Computed values

- Pd3InSn2 (space group P-6m2): r2SCAN-L (remark: doubtful: it includes the strain energy of another functional's geometry) energy relative to the P6/mmm order with 60% unlike pairs 50.64 meV/atom